Calculated properties

## a shorted capacitor of polar (Pca21) Hf0.5Zr0.5O2 (111) between Pt(111) electrodes, 6 cation planes thick, ordered alloy, fcc Pt strained to fit the film, abrupt single-domain model, polarization counted from cubic fluorite, with Nb in place of all the outermost cations and 1/2 O added for each outermost cation at its top interface
PBEsol on r2SCAN+rVV10 geometries results
remark: not checked against measurements; an electrode reconstructed; rough, as the potential in the film isn't linear
ΔΦ_Bn (mean of top and bottom interfaces, up minus down polarization): 0.01 eV

## diamond cubic elemental silicon, substitutional Au impurity complexed with an interstitial Mn atom, charge +1, spin 3/2, about C3v symmetry, nucleus: Si with 4 Si at 2.35 to 2.42 Å and 1 Mn at 2.77 Å, 2.77 Å from the atom with the most spin, mean of 3 alike
PBEsol on HSE06 geometries results
remark: may be spin-contaminated; sensitive to the k-mesh
spin density integrated over the atom's Voronoi cell: 0.031 electrons

## Ir(111), with a quarter layer of O in fcc hollows (2×2), N atom (in C3CoNO4; bonded to O and Co, and to Ir of the surface) of reacted Co(CO)3(NO) (split into C2CoNO3 (on Ir) and CO (on Ir and O)), coverage 0.98 per nm²
PBEsol ΔSCF on r2SCAN+rVV10 geometries results
remark: not checked against measurements; other products may be lower
N 1s CLS with the bare substrate's work function added, vs. gaseous Co(CO)3(NO) (N site bonded to O and Co): -2.60 eV

## Au (gold) in Fm-3m, Au-site Ru impurity at the 60° dislocation (b = 1/2⟨110⟩), Burgers vector b = 1/2⟨110⟩, ξ = ⟨110⟩, glide on (111), linear defect density of 1 per 8.7 Å
RPBE on PBEsol geometries results
remark: the same calculation in r2SCAN missed its lab check in other metals; only the best place tried, as it's hardly bound or is repelled
segregation energy to the dislocation, sign chosen so that positive means attraction: 0.03 eV

## short-circuited NiAl/PbZr0.5Ti0.5O3/NiAl (001) heterostructure with Ni-terminated NiAl and with PbZr0.5Ti0.5O3 in the tetragonal P4mm phase, 17 cation planes thick, ending in PbO, ordered alloy, CsCl-type NiAl strained to fit the film, abrupt single-domain model, planes counted from the interface that the polarization points away from
r2SCAN+rVV10 results
remark: not checked against measurements
average cation Bader charge in cation layer 1: 1.34 e
average cation Bader charge in cation layer 2: 2.46 e
average cation Bader charge in cation layer 3: 1.40 e
average cation Bader charge in cation layer 4: 2.46 e
average cation Bader charge in cation layer 5: 1.40 e
average cation Bader charge in cation layer 6: 2.46 e

## reaction MoCp(CO)2(NO)* → MoCp(CO)(NO)* + CO* on Mo(110) precovered with 6.8 O per nm², simulation cell of 1.75 nm² in the surface plane
optB88-vdW//rev-vdW-DF2 results
remark: the same calculation in rev-vdW-DF2 missed its lab check on clean surfaces' barriers; an adsorbed state may be short-lived; the barrier may be too high, as the path starts above the reactants' lowest state
E_a from the adsorbed reactant: 0.94 eV

## In vacancy near the heterointerface of In0.5Ga0.5As grown pseudomorphically on InP(001), z = 0.8 Å into InP, with z = 0 at interface 1, site surrounded by 2 As and 2 P nearest neighbours
HISS results
remark: one site in one model; a broken-symmetry spin state; the same calculation in HSE06 missed its lab check
effective electron correlation energy, U_eff, of the defect in charge state -2: 0.31 eV

## anatase titanium(IV) oxide, Ti vacancy, total magnetization (μB): 0 for q = -2, 1 for q = -3, metastable minimum for q = -2
HISS results
remark: one charge is never the lowest (negative U); a lower electronic state was found; such values missed their lab check
relaxation energy in charge state -2, from the equilibrium geometry of charge state -3: 3.12 eV

## hydroxylated α-cristobalite SiO2(101) (single silanols, 4.9 OH/nm²), band of the Si-O stretch of OH bonded to Hf and Si (one mode per cell) at the reacting site after the step O-H* + HfBr4 → O-HfBr3* + HBr, lateral cell size 1.6 nm²
PBEsol results
remark: such values missed their lab check in r2SCAN+rVV10; the product may have lower forms; less sure, as it couples to atoms that were held
harmonic vibrational frequency: 802 cm-1

## ligand loss on Rh(100) (Rh(acac)3* → Rh(acac)2* + acac*), acac: acetylacetonate
harmonic transition-state theory on r2SCAN+rVV10//rev-vdW-DF2 results
remark: the same calculation in rev-vdW-DF2 missed its lab check on barriers; DFT didn't follow the whole path
log10 of the forward rate coefficient in s⁻¹ at 200 °C: 6.5
log10 of the forward rate coefficient in s⁻¹ at 300 °C: 7.6
log10 of the forward rate coefficient in s⁻¹ at 400 °C: 8.4
common logarithm of the rate constant of the back reaction in s⁻¹ per site, at 300 °C and unit coverages: -10.6
common logarithm of the reaction probability per molecule striking the surface from the gas at 300 °C: 0.0

## hydrolysis of the Si–O bond in SiF3-OZr(OH)3 (zirconium silicate cluster model) by water in aqueous solution, associative reaction in pure water with 3 more waters included explicitly
ωB97M-V/SMD//B3LYP-D4 results
remark: this method missed its lab check; in ωB97M-V/SMD it lies below a neighboring minimum, so is no barrier from that side; includes the metal's uptake of water; the metal may hold too few waters; forms with a further bridge, which can be much lower, were left out
G_rel of the 4th TS (H transfer, 25 °C, zero at separated reactants): -26.0 kJ/mol

## Ru in P63/mmc, ordered alloy with Si on 1 of 16 Ru sites, neutral Ru15Si cell of symmetry P-6m2, in tension along [0001], other stresses relaxed
r2SCAN results
remark: run without spin, though a magnetic state lies lower at the highest stress
length of the most stretched Ru–Si bond at 0% tensile strain: 2.626 angstrom
length of the most stretched Ru–Si bond at 1% tensile strain: 2.646 angstrom
length of the most stretched Ru–Si bond at 2.5% tensile strain: 2.677 angstrom
length of the most stretched Ru–Si bond at 5% tensile strain: 2.733 angstrom
length of the most stretched Ru–Si bond at 7.5% tensile strain: 2.797 angstrom
length of the most stretched Ru–Si bond at 8.8% tensile strain: 2.835 angstrom

## clean m-HfO2(-111), one impact of a neutral 25 eV Ar atom, 30° off-normal incidence, trajectory 0.55 Å from Hf 1.2 Å beneath the top and 1.68 Å from O 0.6 Å beneath the top, 0 K substrate
r2SCAN molecular dynamics results
remark: one trajectory, not a mean
max. Ar depth relative to the highest host atom (positive below, negative above): -0.23 angstrom
projectile–Hf distance of closest approach: 1.60 angstrom
projectile–O distance of closest approach: 2.03 angstrom
maximum O recoil energy in the slab: 0.83 eV
maximum Hf recoil energy in the slab: 8.99 eV

## (110) facet of MgF2, reaction Mg(THF)* + THF(g) → Mg(THF)2* at a top Mg atom (originally bonded to 5 F), lateral cell area of 1.58 nm²
ωB97M-V//r2SCAN+rVV10 results
remark: not checked against measurements; a state may be metastable
ligand uptake energy (negative = exothermic): 0.17 eV

## van der Waals bilayer of monolayer H-WTe2 on polar monolayer Ga2S3 in the α-In2Se3 structure, 1×1 on 1×1 cells, the polar layer strained to fit, the polar layer's dipole towards H-WTe2, which lies on its fourfold side
r2SCAN+rVV10 results
remark: not checked against measurements
binding energy per area between adjacent layers: 18.91 meV/Å^2
perpendicular distance between facing atomic planes of neighbouring layers: 3.380 angstrom
voltage of the top-side vacuum with respect to the bottom-side vacuum: 1.615 V
electron transfer from the polar layer to H-WTe2: -0.28 ×10¹² cm⁻²

## aqueous conversion of [Co(H2PO4)3(H2O)3]⁻ (octahedral, quartet, ligand bound by 3 phosphoryl O, protonated at phosphoryl O ×6) to [Co(H2PO4)3(H2O)2]⁻ (trigonal bipyramidal, quartet, ligand bound by 3 phosphoryl O, protonated at phosphoryl O ×6), balanced by liquid water; ligand, in any protonation state: phosphate
ωB97M-V/SMD//B3LYP-D4 with no outer waters results
remark: not checked against measurements
standard Gibbs energy change at 25 °C: 17.6 kJ/mol

## dissociation of adsorbed SiH3Cl into SiH2Cl* and H* on Ni-terminated δ-Ni2Si(100) (lattice parameters b < a < c) bearing 13.4 Si atoms per nm², simulation cell of 1.05 nm² in the surface plane
r2SCAN+rVV10//rev-vdW-DF2 results
remark: the same calculation in rev-vdW-DF2 missed its lab check on clean surfaces' barriers; the surface itself rearranges
E_a from the adsorbed reactant: 0.44 eV
E_a,rev (from separately adsorbed products): 2.28 eV
E_a,app (from the gas-phase reactant): 0.05 eV

## amorphous In-Ga-Zn oxide (In:Ga:Zn = 1:2:1), O atom (bonded to 3 Ga; to 3 Ga and 1 Zn without the defect; 3.59 Å from the defect) at an O vacancy with two H 2.2 and 4.7 Å away (charge +2; as one H on metal and a hydroxyl; the missing O was bonded to 2 In, 1 Ga and 1 Zn; the metals nearest to the vacant site are Zn at 2.0 Å, Ga at 2.1 Å, In at 2.5 Å, In at 2.9 Å and Ga at 3.2 Å)
HSE06 on r2SCAN geometries results
remark: such values missed their lab check; a learned potential made the glass
C_Q (e²qQ/h) of ¹⁷O: 3.90 MHz

## amorphous InGaZnO4, O atom (neighbours Ga at 1.92 Å (which has 4 O), In at 2.12 Å (5 O), Zn at 2.19 Å (4 O), In at 2.29 Å (4 O); 2.54 Å from the defect) at an O vacancy holding one H (charge -1; as H on metal; the missing O was bonded to 3 In and 1 Zn; nearest metals In at 1.7 Å, Zn at 1.7 Å, In at 2.1 Å, In at 2.5 Å and Ga at 3.6 Å)
r2SCAN results
remark: such values missed their lab check; a learned potential made the glass; it may ionize in a larger cell; metals trap two of the electrons, and in HSE06 such forms are almost never as stable as charge +1
C_Q (e²qQ/h) of ¹⁷O: 2.95 MHz
quadrupolar asymmetry parameter η_Q: 0.58

## amorphous mixed oxide of indium, gallium and zinc in the atomic proportions 3:2:1, Zn atom (bonded to 4 O at 1.90 to 2.05 Å), defect-free, melt-quenched sample 7
HSE06 on r2SCAN geometries results
remark: such values missed their lab check; a learned potential made the glass
⁶⁷Zn quadrupolar coupling constant C_Q: -22.1 MHz

## reaction Ni(EtCp)* → Ni* + (EtCp)* on Al-terminated Ni2Al3(10-11)
harmonic transition-state theory on r2SCAN+rVV10//rev-vdW-DF2 results
remark: the same calculation in rev-vdW-DF2 missed its lab check on barriers; the surface itself rearranges; a lower minimum than the products' lies just after the saddle; DFT didn't follow the whole path
common logarithm of the rate constant of the back reaction in s⁻¹ per site, at 300 °C and unit coverages: 3.9

## SiO2 on strained Si0.5Ge0.5(001), lattice-matched in-plane to Si, Si dangling bond (backed by two Si and one Ge, a centre of the Pb family) near the interface, 0.9 Å into the Si0.5Ge0.5 from interface 1, total charge 0, reaction: Si• + NH3 → Si-NH2 + H
r2SCAN results
remark: one path at one site in one model; the bonds that change differ from those named; the released atom ends up bonded, not free; may include a change elsewhere in the stack; the products have a lower arrangement; not checked against measurements
reverse activation energy: 0.58 eV

## the sublimation 1/2 Nb2(OiPr)8(OMe)2(s) → NbC13H31O5(g), molecular crystal, space group P-1, 1 formula unit per primitive cell, hypothetical packing copied from the Ta analogue
rev-vdW-DF2 results
remark: this method missed its lab check on differences between like compounds; probably too high, as the crystal has no thermal expansion or disorder; a very soft mode may overstate the entropy and pressure
molar sublimation entropy Δ_subS_m(298 K, 1 bar): 294 J/(mol K)

## Si3Ge (space group P-4m2) with substitutional P occupying 1.04% of the Si sublattice (3.8×10²⁰ atoms/cm³), ordered alloy, neutral-dopant supercell, site adjacent to 4 Si atoms, cell held at the pristine r2SCAN lattice, -42m point symmetry at the site, spin-orbit coupling omitted
LAK on r2SCAN geometries results
remark: not checked against measurements; another form is close in energy, and other methods may prefer it; the sampled k-points may miss some valleys
E_F − E_C: 0.266 eV

## a-In-Zn-O (cation ratio In:Zn = 1:2), Zn atom (bonded to 5 O; 2.62 Å from the defect) at interstitial H (charge +1; as a hydroxyl; nearest metals Zn at 2.5 Å, In at 2.6 Å, Zn at 2.6 Å, Zn at 2.6 Å and In at 3.0 Å)
HSE06 on r2SCAN geometries results
remark: such values missed their lab check; a learned potential made the glass; includes a lasting rearrangement of the glass
⁶⁷Zn quadrupolar coupling constant C_Q: 16.6 MHz

## a-Ga-Zn-O (cation ratio Ga:Zn = 1:5), O atom (bonded to 1 Ga and 3 Zn; 2.95 Å from the defect) at an O vacancy holding one H (charge +1; as H on metal; the missing O was bonded to 1 Ga and 3 Zn; nearest metals Zn at 1.7 Å, Zn at 2.1 Å, Zn at 2.2 Å, Ga at 3.0 Å and Zn at 3.4 Å)
HSE06 on r2SCAN geometries results
remark: such values missed their lab check; a learned potential made the glass
C_Q (e²qQ/h) of ¹⁷O: -4.08 MHz

## a shorted capacitor of wurtzite Al0.67Sc0.33N (0001) between Mo(110) electrodes, 8 cation planes thick, ordered alloy with zigzag chains of the rarer cation, bcc Mo strained to fit the film, single domain, with 1/3 O added for each outermost cation at its top interface, at the bottom electrode
PBEsol with a finer k-mesh on r2SCAN+rVV10 geometries results
remark: the same calculation in r2SCAN+rVV10 missed its lab check; an interface reacted; includes any change in the interface's bonding
Φ_n(P away from electrode) − Φ_n(P toward electrode): -0.38 eV

## amorphous mixed oxide of indium, gallium and zinc in the atomic proportions 4:1:1, Ga atom (bonded to 4 O; 2.72 Å from the defect) at interstitial H (charge +1; as a hydroxyl; nearest metals Ga at 2.7 Å, Ga at 2.7 Å, In at 2.8 Å, In at 2.8 Å and In at 3.0 Å)
HSE06 on r2SCAN geometries results
remark: such values missed their lab check; a learned potential made the glass
⁷¹Ga QCC (C_Q): 16.7 MHz

## gas-phase formation of NbH3Cl2 and HCl from NbH2Cl3 and H2 by protonolysis
PBE0-D3(BJ)//ωB97X-D3(BJ) results
remark: the same calculation in ωB97M-V missed its lab check on activation energies; the saddle lies below the separated products
enthalpy barrier at 298 K with respect to the free reactants on the singlet potential energy surface: 109.7 kJ/mol

## O vacancy with added H near the Si4O5N2/Si(001) interface, 4.7 Å from interface 1 on the amorphous Si4O5N2 side
HSE06 results
remark: one site in one model; this method missed its lab check
isotropic HFCC (29Si) of the atom with the largest spin population, charge state 0: -1035.9 MHz

## amorphous Ga-Zn oxide (Ga:Zn = 2:1), Zn atom (with a share of the trapped electrons; neighbours O at 1.98, 2.06 and 2.22 Å; nearest metal Ga at 2.49 Å; 3.62 Å from the defect) at an O vacancy holding one H (charge -1; as H on metal; the missing O was bonded to 2 Ga and 1 Zn; nearest metals Ga at 1.7 Å, Zn at 2.0 Å, Ga at 2.5 Å, Zn at 3.0 Å and Ga at 3.1 Å)
r2SCAN results
remark: a learned potential made the glass; metals trap two of the electrons
defect-induced increase in the s-electron population of the atom's sphere: 0.05

## PH2 adsorbed on Co/Si-terminated CoSi2(110)
optB88-vdW//rev-vdW-DF2 results
remark: the same calculation in rev-vdW-DF2 missed its lab check
formation energy with PH3(g) and H2(g) as reference states: -1.15 eV